Al/Nb-codoped HfO2 in the antipolar Pbca phase, 6.25 cation% Al and 6.25 cation% Nb, in-plane lattice fixed to the polar phase's (001) plane at -2% biaxial strain, most stable orientation of this phase, one Hf28Al2Nb2O64 special quasirandom structure by HSE06 on r2SCAN+rVV10 geometries (remark: not checked against measurements) -> shift of the highest occupied level from its position in the polar Pca2_1 film, using anion alignment -0.07 eV, lowest unoccupied level relative to that of the polar Pca21 film, aligned at the anions -0.22 eV